| Crystal | Case | Functional | Remark | Result |
|---|---|---|---|---|
| pristine W(110) | reaction ZrCl4 → ZrCl3* + Cl* at a full inhibitor layer of butanethiol (bound by BuSH → C4H9* + S* + ½ H2; 2.7 per nm²), at a gas pressure of 10 Pa, in a 1.48 nm² simulation cell | transition-state theory on rev-vdW-DF2//r2SCAN+rVV10 | not checked against measurements; from a constrained structure, not a true saddle; the inhibitors move aside, over an unknown barrier; the top may be a constrained point on the way into the layer; with estimated vibrations | Arrhenius Ea of the reaction from the adsorbed state at 250 °C 0.84 eV; log k (base 10, k in s⁻¹) for the surface reaction from the adsorbed state at 250 °C 5.3; log10 kr (reverse reaction, kr in s⁻¹) at 250 °C 6.1; log10 of the site-normalised forward rate (s⁻¹) at 250 °C, reverse step neglected -0.9 |
| the reaction CH3N(CH2)CH2CHN(CH3)CH3* → CH3N(CH2)CH2CHN(CH2)CH3* + H* on Co/Si-terminated CoSi(100) | - | optB88-vdW//rev-vdW-DF2 | not checked against measurements | reaction energy with each species adsorbed separately 0.49 eV |
| (101)-oriented α-cristobalite SiO2 with 4.9 single surface silanol groups per square nanometer | etch step (*NH)(*O)2SiF + H2O(g) → (*NH)(*O)SiF(OH) + *OH (H2O breaking the Si-O back bond; NH in place of one of the site's O neighbours), A_cell = 1.63 nm² | r2SCAN+rVV10 | - | newly formed Si–O bond distance in the product state 1.63 Å; newly formed O–H bond distance in the product state 0.98 Å |
| Ga2O3 in the amorphous state | O atom (bonded to 3 Ga; 1.74 Å from the defect) at an O vacancy holding two H (charge +2; as one H on metal and a hydroxyl; the missing O was bonded to 3 Ga; nearest metals Ga at 1.8 Å, Ga at 1.9 Å, Ga at 2.4 Å, Ga at 3.1 Å and Ga at 3.5 Å) | DFT-r2SCAN | not checked against measurements; a learned potential made the glass; without the cell's charged background, about 0.2 eV higher per unit of positive charge; with the core hole its sign may differ | O 1s BE shift (initial state only) vs. mean O BE of the defect-free film 0.93 eV; change in the atom's initial-state O 1s binding energy on introducing the defect 0.50 eV |